Computed values

formula; symmetry; case; theory; remark; result; experiment
ordered In₀.₅Ga₀.₅S; No. 160; isolated sheet, 3-layer stack; revPBE+D3(BJ); -; directional harmonic mean hole mass ⟨1/mh*⟩⁻¹ 3.190 m0; -
AlGa₂P₃; No. 156; neutral Al-on-Ga antisite (AlGa) (site 3 of 4), 48-atom supercell, referenced to the pure elements; GGA-PBE; doubtful: it includes the strain energy of another functional's geometry; ΔEf -0.46 eV; -
Al2NP; P3m1; Ga substituting for Al (3-fold site), 1 in 18; GGA-PBEsol; doubtful: it includes the strain energy of another functional's geometry; substitution energy E_sub 1.15 eV; -
GeHf₄SnN₈; No. 6; -; PET-OMat-S+D3(BJ) (machine-learned potential); doubtful: the cell and its end members may not have kept one structure; energy relative to the composition-weighted average of GeSn₅N₈ and GeHf₅N₈ in their Pm forms 10.38 meV/atom; -
Zr6AlSn; Pm-3; Zn substituting for Al, 1 in 4; LDA; -; near-Fermi-level density of states (DOS, window half-width ≈ 0.4 eV) 1.194 states/eV per atom; -
CeCo2Si2; I4/mmm, No. 139; neutral Co-on-Ce antisite, supercell size: 25 atoms; GGA-PBEsol; -; near-Fermi-level density of states (DOS, window half-width ≈ 0.4 eV) 1.191 states/eV per atom; -
ordered In₀.₅Al₀.₅P; No. 156; neutral In self-interstitial (Inᵢ), supercell of 36 atoms; GGA-PBEsol; -; greatest distance moved by any host atom 0.246 angstrom; -
HfSiO₄; No. 65; Sb at the Si position (SbSi), 1-in-4 replacement; GGA-PBE; doubtful; "total spin magnetic moment of the cell 0.233 μB; maximum site-projected spin moment 0.057 μB"; -
Sc2TaNbO8; Cm; -; r²SCAN; doubtful; directional harmonic mean hole mass ⟨1/mh*⟩⁻¹ 2.274 m0; -
(112̄0) Pb₅S₃SeTe surface; No. 160; 4.3 Å slab; HSEsol; -; EA 3.06 eV; -
ZnPtY₂; No. 123; -; GGA-PBE; -; "a-axis lattice constant 3.554 angstrom; lattice parameter c 7.008 angstrom"; -
InBN₂; No. 8; -; GW (G0W0 from PBE); -; computed E_gap 1.48 eV; -
NbSSe; No. 156; isolated sheet, 3-layer stack; LDA; -; near-Fermi-level density of states (DOS, window half-width ≈ 0.2 eV) 0.602 states/eV per atom; -
(010) MgSiP₂ surface; No. 33; 8.1 Å slab; GGA-PBEsol; -; "⟨dNN⟩ 2.272 angstrom; z_max − z_min of the slab's atomic positions 6.892 angstrom; shortest nearest-neighbor distance 2.122 angstrom"; -
MoWC; No. 160; -; PET-OMat-S (machine-learned potential); -; compression modulus 282 GPa; -
TiZrNO; No. 160; neutral Ti-on-Zr antisite (TiZr), supercell of 28 atoms; LAK; -; near-Fermi-level density of states (DOS, window half-width ≈ 0.4 eV) 0.404 states/eV per atom; -
2H-SnS₂; No. 164; isolated sheet, 1L; PBE0@PBE; -; ionization energy 7.75 eV; SnS2 (P-3m1): ionisation energy 6.44 eV (single crystal, 300 K, slight surface contamination, possible band bending, XPS)
NiCoO2; R-3m; (11-20) surface, 4.2 Å film; GGA-PBE; -; computed E_gap 0.00 eV; -
Sb₄S₃SeTe₂; -; isolated sheet; HSEsol; doubtful; ionization energy 5.58 eV; -
WTaS₄; No. 51; isolated sheet, 2-layer stack; PBE+D3(BJ); -; cleavage energy 0.59 J/m2; -
Sr3CrN3; P63/m; (0001) surface, 10.5 Å film; GGA-PBEsol; doubtful; EA 2.33 eV; -
(001) Ag₂Mg surface; No. 71; 4.4 Å slab; EAM (force field); -; specific surface energy 1.12 J/m2; -
(100) Al₂NiCo surface; No. 139; 6.1 Å slab; GGA-PBE; -; "near-Fermi-level density of states (DOS, window half-width ≈ 0.2 eV) 0.608 states/eV per atom; maximum site-projected spin moment 0.001 μB"; -
(001) pyrite-type NiS₂ surface; -; 5.5 Å slab; r²SCAN; -; work function φ 5.13 eV; -